{"formula": "BeCuS2", "sg": "P-4m2", "xc": "LDA", "remark": "doubtful: it includes the strain energy of another functional's geometry", "ΔE_mix vs. F-43m BeS and F-43m CuS [meV/atom]": 49.73}